Simulation summary

A metal with a share of the trapped electrons at interstitial H (charge -1; with two electrons trapped on metals) in indium gallium oxide (amorphous, 1 In per 1 Ga) was studied in r2SCAN ΔSCF (remark: not checked against measurements; a learned potential made the glass; without the cell's charged background, about 0.2 eV higher per unit of positive charge; some sites may ionize in a larger cell; some sites aren't minima in HSE06; most sites include a lasting rearrangement of the glass; most sites are probably less stable than at charge +1), where its avg. ΔBE(In 3d) (47 In sites, vs. mean In BE of the defect-free film) equals -0.44 eV, its In 3d XPS binding-energy shift from the element's average in the defect-free film (lowest of 47 sites occupied by In) equals -1.00 eV, its E_b(In 3d, highest of 47 In sites) − E_b(In 3d, defect-free film mean) equals 0.08 eV, its mean In 3d core-level binding-energy shift over the 8 sites bonded to 3 O (relative to the In mean in the defect-free film) equals -0.59 eV, its mean In 3d core-level binding-energy shift over the 26 sites bonded to 4 O (relative to the In mean in the defect-free film) equals -0.37 eV and its mean In 3d core-level binding-energy shift over the 11 sites bonded to 5 O (relative to the In mean in the defect-free film) equals -0.43 eV. W on C's site in C (Fd-3m) (charge +1, spin 1/2, about D2d symmetry, nucleus: W with 12 C at 1.86 to 2.60 Å, part of the defect and with the most spin) was studied in DD-PBE0 on HSE06 geometries (remark: transition-metal guests' couplings missed their lab check; much of the isotropic part may be the PAW potential's error; the PAW potential made test molecules' isotropic parts too large; the orbital term is left out, and may be large; the isotropic part lacks core polarization), where its ¹⁸³W Fermi contact coupling a_iso equals -88.4 MHz. The Y_Al–Cl_O center in alpha-aluminum oxide (R-3c) (charge 0, spin 1/2, about C1 symmetry, nucleus: Cl with 3 Al at 2.12 to 2.24 Å and 1 Y at 2.44 Å, part of the defect, 2.44 Å from the atom with the most spin) was studied in HSE06 (remark: this charge is never the stable one), where its eQV_zz/h for ³⁵Cl equals 17.8 MHz, its nuclear quadrupole coupling asymmetry η equals 0.75, its spin density integrated over the atom's Voronoi cell equals 0.089 electrons, its l = 0 projected spin population in the atom's PAW sphere equals 0.001 electrons, its spin-up minus spin-down p occupation in the atom's PAW sphere equals -0.010 electrons and its d-projected spin magnetization within the atom's PAW sphere equals 0.045 electrons. P63mc 4H-SiC with 2.78% V occupancy of the C sublattice (1.3×10²¹ cm⁻³) (ordered neutral dopant array, h-type site with 4 silicon neighbours, undoped r2SCAN cell, mirror (m) site symmetry, no spin-orbit coupling) was studied in HSE06 on r2SCAN geometries (remark: not checked against measurements; another form is close in energy, and other methods may prefer it), where its calculated mean energy of the second-lowest minority-spin V d level in the gap (above the valence band edge) equals 1.84 eV, its calculated bottom of the second-lowest minority-spin V d level in the gap (above the valence band edge) equals 1.72 eV, its calculated top of the second-lowest minority-spin V d level in the gap (above the valence band edge) equals 1.89 eV, its filling of the second-lowest minority-spin V d level in the gap equals 100 % and its share on V of the second-lowest minority-spin V d level in the gap equals 59 %. Within r²SCAN, the Sn_In–P_In center in indium phosphide (InP) (q = +1) (remark: such values missed their lab check, which had only other elements; one k-point can split like atoms by about 0.3 eV) is found to have a P 2p XPS binding energy shift from the pristine host (initial-state approximation, one atom 1.8 Å away from the defect center) of 0.04 eV, a P 2p XPS binding energy shift from the pristine host (initial-state approximation, one atom 2.2 Å away from the defect center) of 1.72 eV, an initial-state E_B(defective) − E_B(pristine) for P 2p, averaged over 2 atoms 2.5 Å from the defect center of 0.82 eV, a P 2p XPS binding energy shift from the pristine host (initial-state approximation, one atom 3.3 Å away from the defect center) of 0.78 eV, an initial-state E_B(defective) − E_B(pristine) for In 3d, averaged over 2 atoms 3.5 Å from the defect center of 0.50 eV and an In 3d XPS binding energy shift from the pristine host (initial-state approximation, one atom 3.9 Å away from the defect center) of 0.08 eV. Si_P at the Ga core of the 30° Shockley partial dislocation in gallium phosphide (GaP) (F-43m) (Burgers vector 1/6⟨112⟩, line along ⟨110⟩, glide plane (111), core structure: glide set, with its core atoms paired along the line, one defect per 15.4 Å of line) was studied in r²SCAN (remark: this method missed its lab check in Si), where its E_b to the dislocation (q = 0, E_b > 0 attractive) equals 0.60 eV. Within r2SCAN+rVV10, a Pca2_1 ZrO2 (001) slab in vacuum (3 cation layers) (polar axis along c, clean surfaces) (remark: not checked against measurements; it may have no barrier to the lower form; only metastable) is found to have a ⟨d_bond⟩ in cation layer 1 from the P+ face of 2.035 angstrom, a ⟨d_bond⟩ in cation layer 2 from the P+ face of 2.116 angstrom and a ⟨d_bond⟩ in cation layer 3 from the P+ face of 2.083 angstrom. Within r²SCAN, the recoil ejection of Mo from the surface of initially bare Mo(110), then modified (added H: 1.2 per nm²) (kick along the outward normal to the Mo atom, which has 10 Mo-Mo and 1 Mo-H bonds to the surface and lies 1.11 Å below the highest atom, 0.84 nm² cell at 0 K) is found to have a mean length of its Mo-Mo bonds to the surface before the kick of 2.87 angstrom, a bond length d_Mo–H to the substrate before the impulse of 2.04 angstrom, a pre-kick Bader charge of the kicked Mo of 0.07 e, a mean Bader charge ⟨q_H⟩ of its bonding partners before the recoil of -0.44 e and a mean Bader charge ⟨q_Mo⟩ of its bonding partners before the recoil of 0.02 e. the dissociation of adsorbed SiH3CH3 into adsorbed SiH2CH3 and H on CH2CHCH2-precovered Ni/Si-terminated NiSi(111) (1.7 CH2CHCH2/nm²) (A = 1.16 nm²) was studied in RPBE//rev-vdW-DF2 (remark: not checked against measurements), where its Δ_rE for separately adsorbed species equals -1.13 eV. The reaction O-Cu(acac)* + HCOOH → O-Cu(O2CH)* + Hacac (co-reactant's ligand exchange; following O-H* + Cu(acac)2 → O-Cu(acac)* + Hacac; the grafted Cu is bonded to one O of the surface) on α-cristobalite SiO2(101) with 4.9 Q3 silanols (single Si-OH) per nm² (surface supercell of 1.63 nm²) was studied in r2SCAN+rVV10, where its ΔZPE‡ (transition state minus adsorbed state) equals -0.11 eV, its ΔZPE of the transition state relative to the separated reactants equals -0.11 eV, its ZPE contribution to the adsorption energy of the precursor state before reaction equals 0.00 eV and its difference in zero-point energy between the separated products and the separated reactants (products minus reactants) equals -0.01 eV. Within PBE0-D3(BJ) on r2SCAN+rVV10 geometries, the reaction Sn-O + NH3 → Sn-NH2 + H-O of one molecule with one Sn-O bond in vitreous SnO2 (one representative bond, d(Sn–O) = 2.07 Å, forming ∠Sn–O–Sn = 113° and 128°, attacked Sn bound to 5 O, leaving O to 3 Sn) (remark: barely checked against measurements; a learned potential made the glass; other bonds change too; probably about 0.2 eV too low, to judge by coupled cluster on molecules; the search is unsure in glasses with a metal; the attacked bond doesn't fully break; includes a lasting rearrangement of the glass) is found to have a TS energy (relative to the isolated molecule and bare glass) of 2.51 eV. Within r²SCAN, the Si_C–Mg_Si center in 4H-silicon carbide (P6_3mc) (4H polytype, charge -1, C3v symmetry, atom: the defect's Mg, with 4 C and 4 Si as neighbours) is found to have an Einstein frequency along the stiffest axis (all other atoms fixed) of 449 cm-1, a ν̃_E (intermediate-stiffness axis, all other atoms fixed) of 447 cm-1 and a lowest principal Einstein frequency of the atom with the rest of the lattice held fixed of 383 cm-1. Within rev-vdW-DF2, an ordered monolayer of the carboxylic acid C12H25NO2 (R-COOH → RCOO* + H*, R = 11-aminoundecyl, H* on a surface anion) on bare anatase TiO2(101) (3.45 molecules per nm², 2 per cell) (remark: not checked against measurements) is found to have a SAM formation energy per molecule vs the unfunctionalized surface and gas-phase precursor (negative if exothermic) of -2.19 eV and a reaction energy per unit area relative to the uncoated surface and gas-phase molecules (negative = favorable) of -7.5 eV/nm². An O atom (bonded to 1 In and 2 Ga; 3.04 Å from the defect) at an O vacancy with one H 2.7 Å away (charge -1; as H on metal; the missing O was bonded to 1 Ga and 2 Zn; the metals nearest to the vacant site are Ga at 1.4 Å, Zn at 1.8 Å, Ga at 2.9 Å, Zn at 3.4 Å and Ga at 3.7 Å) in amorphous InGaZnO4 with a low mass density of 5.53 g cm⁻³ was studied in r²SCAN (remark: such values missed their lab check; a learned potential made the glass; metals trap two of the electrons, and in HSE06 such forms are almost never as stable as charge +1), where its ¹⁷O NMR quadrupolar coupling parameter C_Q equals 5.01 MHz and its asymmetry parameter of the nuclear quadrupole interaction equals 0.33. interstitial H in amorphous In-Sn-Zn oxide (In:Sn:Zn = 1:1:1) (Fermi level at the conduction band minimum, against ½H2) was studied in r²SCAN (remark: a learned potential made the glass; not checked against measurements), where its sample-to-sample standard deviation of the lowest-energy-site formation energy, charge state +1 equals 0.16 eV and its sample-to-sample standard deviation of the defect formation energy at the lowest-energy site (q = -1, only hydride configurations counted at q = -1) equals 0.25 eV. the deposition of one formula unit of solid MoSi2 from one MoOCl4(g) and 7 SiHCl3(g), releasing 4 SiCl4(g), SiCl3OH(g) and 6 HCl(g) was studied in RPBE//rev-vdW-DF2 (remark: this method missed its lab check, putting depositions too far uphill), where its electronic energy of reaction equals 0.44 eV, its reaction free energy ΔG(T = 200 °C, p_i = 1 bar for each gas) equals -1.01 eV, its reaction free energy ΔG(T = 300 °C, p_i = 1 bar for each gas) equals -1.31 eV and its reaction free energy ΔG(T = 400 °C, p_i = 1 bar for each gas) equals -1.61 eV. Ta(NtBu)(NEt2)3 adsorbed on Si0.5Ge0.5(100), with OH on each dimer's Si and H on its Ge, on alternate sides of the row (coverage 0.41 per nm², intact) was studied in r2SCAN+rVV10 (remark: one random arrangement of the alloy), where its surface deformation energy equals 0.22 eV, its adsorbate strain energy (distortion/interaction analysis) equals 0.22 eV, its adsorbate-slab interaction energy, excluding deformation energies equals -1.58 eV and its nonlocal vdW term of the adsorption energy equals -0.71 eV. Within r2SCAN on r2SCAN+rVV10 geometries, a C atom (bonded to 3 H and C; 3.8 Å above the adsorbate-free surface's top heavy atom; one of 2 alike) of intact adsorbed SiH3(NiPr2) on clean (-111)-oriented monoclinic HfO2 surface (0.76 nm⁻² coverage) (remark: at best metastable, as a reacted form is lower) is found to have a ground-state Bader charge of C of 0.03 e, a q_Bader(C) with the core hole (hole charge included) of -1.10 e and a screening electrons gained by the adsorbate with the core hole (Bader count, which overstates charge transfer) of 0.14. The substitutional-interstitial Ru-N pair (Ru on the Cu site) in copper dialuminide (CuAl2) (I4/mcm) (theta-phase crystal structure, 96 atomic sites per supercell) was studied in r²SCAN (remark: not checked against measurements; only an order of magnitude, with no vibrational entropy), where its log₁₀ K_eq for the pairing reaction X + Y ⇌ XY at 100 °C (dilute limit, concentrations normalized per host atom) equals 2.6 and its log₁₀ K_eq for the pairing reaction X + Y ⇌ XY at 400 °C (dilute limit, concentrations normalized per host atom) equals 2.1. Within DD-r2SCAN, the Ag_Zn defect in zinc-blende ZnS (F-43m) (net magnetization 1 μB (q = 0), 0 μB (q = -1)) (remark: such values missed their lab check) is found to have a free-to-bound emission linewidth at 0 K (electron capture in charge state 0) of 0.20 eV and an emission bandwidth at 0 K for hole capture by a center of charge -1 of 0.18 eV. The Sn_Ga–Mn_Ga center in gallium nitride (GaN) (net magnetization 4 μB (q = +1), 5 μB (q = 0)) was studied in HSE06, where its charge-state transition level (+1/0) referenced to the VBM equals 1.22 eV and its charge-state transition level (+1/0) under the CBM equals 1.99 eV. Within HSE06, the V_O–La_Zr center in zircon-type ZrSiO4 (charge +2, spin 1/2, about C1 symmetry, nucleus: La with 7 O at 2.28 to 2.44 Å, part of the defect, 4.85 Å from the atom with the most spin) (remark: the defect's images may have set the spin's place; the isotropic part lacks core polarization) is found to have an eigenvalue of the ¹³⁹La hyperfine interaction tensor with the smallest absolute value of 4.92 MHz, a middle eigenvalue of the ¹³⁹La hyperfine interaction tensor (ordered by absolute value) of 5.06 MHz and an eigenvalue of the ¹³⁹La hyperfine interaction tensor with the largest absolute value of 28.5 MHz. W on Hf's site next to a vacancy of O in HfZrO4 (Pc) (polar orthorhombic phase, Hf and Zr in alternate (001) planes, charge -2, on the O site with 2 Zr at 2.04 to 2.16 Å and 1 Hf at 2.13 Å) was studied in r²SCAN (remark: such values missed their lab check), where its O 1s XPS binding energy shift from the pristine host (initial-state approximation, one atom 3.2 Å away from the defect center) equals -0.30 eV, its O 1s XPS binding energy shift from the pristine host (initial-state approximation, one atom 3.4 Å away from the defect center) equals -0.04 eV, its initial-state E_B(defective) − E_B(pristine) for O 1s, averaged over 2 atoms 3.5 Å from the defect center equals -0.26 eV, its O 1s XPS binding energy shift from the pristine host (initial-state approximation, one atom 3.6 Å away from the defect center) equals -0.41 eV, its O 1s XPS binding energy shift from the pristine host (initial-state approximation, one atom 3.7 Å away from the defect center) equals -0.87 eV and its O 1s XPS binding energy shift from the pristine host (initial-state approximation, one atom 3.8 Å away from the defect center) equals -0.69 eV. Within r2SCAN-D4//ωB97X-D3(BJ), the gas-phase reaction Mo(CO)5 + HOSiH2OSiH2OH → MoH(OSiH2OSiH2OH)(CO)5 (second reactant: a molecular model of a pair of neighbouring silanols; surface modeled: silica) (remark: not checked against measurements; the path may end in a higher isomer of the product) is found to have a Δ_rH(298 K) of -9.2 kJ/mol.